Simulation summary

At the r2SCAN+rVV10//rev-vdW-DF2 level, adsorbed SiCl₃I on the Mo–Si-terminated t-MoSi₂(110) surface (t = tetragonal) (remark: the same calculation in rev-vdW-DF2 missed its lab check on binding energies) shows a harmonic free energy of adsorption at 10 Pa (200 °C) of -0.85 eV, a harmonic free energy of adsorption at 10 Pa (300 °C) of -0.59 eV and a harmonic free energy of adsorption at 10 Pa (400 °C) of -0.34 eV.
According to rev-vdW-DF2, adsorbed SiCl₂I₂ on Si-terminated Mo₅Si₃(110) (remark: this method missed its lab check on binding energies) has a harmonic free energy of adsorption at 10 Pa (200 °C) of 0.54 eV, a harmonic free energy of adsorption at 10 Pa (300 °C) of 0.80 eV and a harmonic free energy of adsorption at 10 Pa (400 °C) of 1.06 eV.
According to optB88-vdW//rev-vdW-DF2, cyclo[CH(SiCl3)CHCHCHCH] adsorbed on Si/Ti-terminated C54-TiSi2(131) (axes a < b < c) (remark: the same calculation in rev-vdW-DF2 missed its lab check on binding energies; some starts fell apart, so it may be short-lived) has a harmonic free energy of adsorption at 10 Pa (200 °C) of -0.46 eV, a harmonic free energy of adsorption at 10 Pa (300 °C) of -0.16 eV and a harmonic free energy of adsorption at 10 Pa (400 °C) of 0.14 eV.
At the optB88-vdW//rev-vdW-DF2 level, CH3CH2CH3 adsorbed on Rh(100) (remark: the same calculation in rev-vdW-DF2 missed its lab check on binding energies) shows a harmonic free energy of adsorption at 10 Pa (200 °C) of 0.54 eV, a harmonic free energy of adsorption at 10 Pa (300 °C) of 0.76 eV and a harmonic free energy of adsorption at 10 Pa (400 °C) of 0.97 eV.